Computed values

[GGA-PBEsol] ordered Ta0.5Nb0.5P (#44), Imm2 configuration, 17% heteroatomic pairs: energy relative to the Imm2 ordering with 33% unlike pairs = 0.484 meV atom⁻¹